LAK on r2SCAN geometries run on amorphous InGaZnO4 of low density (5.24 g/cm³), Zn atom (neighbours O at 1.80, 1.89 and 2.10 Å; nearest metal Ga at 2.63 Å; 2.49 Å from the defect) at an O vacancy (charge +2; the missing O was bonded to 2 Ga and 2 Zn; nearest metals Zn at 1.8 Å, Zn at 2.5 Å, Ga at 2.5 Å, Ga at 2.6 Å and Zn at 3.5 Å) (remark: such values missed their lab check; a learned potential made the glass; includes a lasting rearrangement of the glass; the sign means little, as η is near 1) finished: C_Q (e²qQ/h) of ⁶⁷Zn = -47.9 MHz, quadrupolar asymmetry = 0.92